DFT results

α-cristobalite SiO2(101) (Si-H coverage 4.9 nm⁻²), reaction aniline → NHPh* + H* (by N-H scission, opening one of the surface's Si-O bonds), 1.63 nm² supercell, gas pressure 10 Pa
functional: transition-state theory on rev-vdW-DF2//r2SCAN+rVV10
remark: this method missed its lab check on sticking probabilities; the product can fall back, so it assumes a further step that takes 1 s; with estimated vibrations
log10(r_net / s⁻¹) per site at 150 °C, competing reactions neglected: -25.8
log10(r_net / s⁻¹) per site at 250 °C, competing reactions neglected: -23.5
log10(r_net / s⁻¹) per site at 350 °C, competing reactions neglected: -21.9
log10(r_net / s⁻¹) per site at 450 °C, competing reactions neglected: -20.7

amorphous HfO2 surface with an OH density of 6.7 nm⁻², reaction SiPh(OMe)3 → SiPh(OMe)2* + OMe* (SiPh(OMe)3 = trimethoxy(phenyl)silane), 1.19 nm² supercell, gas pressure 10 Pa
functional: transition-state theory on HSE06-D3(BJ)//r2SCAN+rVV10
remark: r2SCAN+rVV10 missed its lab check on sticking probabilities; a lower path may exist; a proton moves first, over the path's highest saddle; includes a surface proton's move; one patch of a glass that a learned potential made; other bonds change too; the product can fall back, so it assumes a further step that takes 1 s
log10(r_net / s⁻¹) per site at 150 °C, competing reactions neglected: 0.5
log10(r_net / s⁻¹) per site at 250 °C, competing reactions neglected: 0.1
log10(r_net / s⁻¹) per site at 350 °C, competing reactions neglected: -2.5
log10(r_net / s⁻¹) per site at 450 °C, competing reactions neglected: -4.4

clean W(110) surface, reaction [C4H4N]* + Mo(CO)6 → [C4H4N]Mo(CO)5* + CO at a full inhibitor layer of pyrrole (bound by pyrrole → C4H4N* + ½ H2; 4.7 per nm²), less one molecule per cell,, 1.48 nm² supercell, gas pressure 10 Pa
functional: transition-state theory on optB88-vdW//r2SCAN+rVV10
remark: not checked against measurements; from a constrained structure, not a true saddle; the final products' energy is unknown; with estimated vibrations
log10(r_net / s⁻¹) per site at 150 °C, competing reactions neglected: -32.8
log10(r_net / s⁻¹) per site at 250 °C, competing reactions neglected: -27.0
log10(r_net / s⁻¹) per site at 350 °C, competing reactions neglected: -23.1

amorphous Al2O3 surface with an OH density of 7.2 nm⁻², reaction [C2H5O]* + MoOCl4 → Cl* + [C2H5O]MoOCl3 at a full inhibitor layer of ethanol (bound by EtOH + OH* → C2H5O* + H2O; 5.4 per nm²), 1.11 nm² supercell, gas pressure 10 Pa
functional: transition-state theory on rev-vdW-DF2//r2SCAN+rVV10
remark: not checked against measurements; from a constrained structure, not a true saddle; one patch of a glass that a learned potential made; the slab has a lower form; with estimated vibrations
log10(r_net / s⁻¹) per site at 250 °C, competing reactions neglected: -0.3
log10(r_net / s⁻¹) per site at 400 °C, competing reactions neglected: -0.3
log10(r_net / s⁻¹) per site at 550 °C, competing reactions neglected: -0.2

a-Si3N4 slab terminated by NH2 (4.3 nm⁻²) and NH (4.3 nm⁻²), reaction N-H* + Hf(NO3)4 → N-Hf(NO3)3* + HNO3, 1.16 nm² supercell, gas pressure 10 Pa
functional: transition-state theory on optB88-vdW//r2SCAN+rVV10
remark: r2SCAN+rVV10 missed its lab check on sticking probabilities; crowded by its periodic images; its edge-sharing tetrahedra may be unusually reactive; one patch of a glass that a learned potential made; the slab has a lower form
log10(r_net / s⁻¹) per site at 150 °C, competing reactions neglected: -0.2
log10(r_net / s⁻¹) per site at 250 °C, competing reactions neglected: 2.3
log10(r_net / s⁻¹) per site at 350 °C, competing reactions neglected: 2.6
log10(r_net / s⁻¹) per site at 450 °C, competing reactions neglected: 1.8

bare Cu(111), reaction [C4H9S]* + CoCp2 → C5H5* + [C4H9S]Co(C5H5) (CoCp2 = bis(cyclopentadienyl)cobalt) at a full inhibitor layer of butanethiol (bound by BuSH → C4H9S* + ½ H2; 6.1 per nm²), 1.48 nm² cell, gas at 10 Pa
functional: transition-state theory on rev-vdW-DF2//r2SCAN+rVV10
remark: not checked against measurements; an inhibitor lifts off the surface, over an unknown barrier; from a constrained structure, not a true saddle; the final products' energy is unknown; with estimated vibrations
log10(r_net / s⁻¹) per site at 150 °C, competing reactions neglected: -47.7
log10(r_net / s⁻¹) per site at 250 °C, competing reactions neglected: -38.9
log10(r_net / s⁻¹) per site at 350 °C, competing reactions neglected: -32.8

clean Ru(0001) surface, reaction Ru(tmm)(CO)3 → C7H5O3Ru* + H* (by C-H scission; Ru(tmm)(CO)3 = tricarbonyl(trimethylenemethane)ruthenium) at a full inhibitor layer of 1-hexyne (bound by BuCCH → C6H9* + ½ H2; 6.3 per nm²), 1.57 nm² supercell, gas pressure 10 Pa
functional: transition-state theory on r2SCAN+rVV10
remark: not checked against measurements; a structure isn't fully relaxed; from a constrained structure, not a true saddle; the final products' energy is unknown; with estimated vibrations
log10(r_net / s⁻¹) per site at 150 °C, competing reactions neglected: -94.3
log10(r_net / s⁻¹) per site at 250 °C, competing reactions neglected: -76.5
log10(r_net / s⁻¹) per site at 350 °C, competing reactions neglected: -64.4

Si(100) (2×1) reconstructed surface with every dimer atom capped by one H, reaction Si-H* + Ru(cymene)(chd) → Si-Ru(chd)(cymene·H)* (Ru(cymene)(chd) = (1,3-cyclohexadiene)(p-cymene)ruthenium), 1.18 nm² supercell, gas pressure 10 Pa
functional: transition-state theory on optB88-vdW//r2SCAN+rVV10
remark: r2SCAN+rVV10 missed its lab check on sticking probabilities; a higher saddle may lie on the way; a lower path may exist; crowded by its periodic images; the product can fall back, so it assumes a further step that takes 1 s; the product is barely a minimum; with estimated vibrations
log10(r_net / s⁻¹) per site at 150 °C, competing reactions neglected: -15.7
log10(r_net / s⁻¹) per site at 250 °C, competing reactions neglected: -15.4
log10(r_net / s⁻¹) per site at 350 °C, competing reactions neglected: -15.3
log10(r_net / s⁻¹) per site at 450 °C, competing reactions neglected: -15.1